[PW91] CuPt-ordered GaInSb₂: D(E) averaged from about 0.2 eV below to about 0.2 eV above E_F = 0.024 states/eV per atom
[SevenNet-l3i5 (machine-learned potential)] SrTaNb2O6 in Amm2: softest optical mode frequency at q = 0 (negative if unstable) = -48.76 cm^-1
[LAK] pyrochlore Y2Ge2O7 in Fd-3m, +2.4% uniaxial strain along [111]: m_e* = 0.34 m_e
[PET-OMat-S (machine-learned potential)] PbCd₂BeSe₄ in Pmm2: atomic volume = 28 A^3/atom
[HSE06@PBE] AlIn₅P₄As₂ in P3m1, (0001) plane strained biaxially by -2%: theoretical band gap = 1.1 eV
[MACE-MPA-0 (machine-learned potential)] TiTaVSi6 in P2: G_H = 138.2 GPa, E_VRH = 336.2 GPa, polycrystalline Poisson's ratio ν (Hill average) = 0.216, polycrystalline longitudinal sound velocity = 7.975 km s⁻¹, polycrystalline shear wave velocity = 4.800 km s⁻¹, elastic-constant Debye temperature T_D = 659.1 K
[HSE06@PBE] NaLiTa2O6 in Amm2: theoretical band gap = 4.4 eV
[GGA-PBE] NiPtGeSi in Pm, +2.4% (001) biaxial strain, out-of-plane dimension fixed: theoretical band gap = 0.0 eV
[GGA-PBEsol] L21 Rh₂MnGe: cell parameter a = 5.994 Å, crystallographic density D_x = 10.29 g/cc, ⟨d_NN⟩ = 2.595 Å; vs measured: a = 6.04 Å (L2_1 Heusler, X-ray powder diffraction)
[PET-OMat-S (machine-learned potential)] RuPbP₂ in R3m: single-crystal elastic constant C11 = 99.37 GPa, single-crystal elastic constant C12 = 76.69 GPa, single-crystal elastic constant C13 = 44.66 GPa, single-crystal elastic constant C33 = 59.08 GPa, single-crystal elastic constant C44 = -5.21 GPa
[GGA-PBE] Mg₂Cd₃S₅ in R3m: formation enthalpy = -1.0 eV per atom
[PET-MAD-S 1.6 (machine-learned potential)] ZrHf₃O₈ in P-4m2, (100) plane strained biaxially by +2%: elastic strain energy = 8.112 meV atom⁻¹, mean in-plane stress σ_∥ (positive = tensile) = 5.444 GPa